DFT results

A15 Mo3Ge (Pm-3n) by PET-OMAD-S (machine-learned potential) → mean atomic volume 15 A^3/atom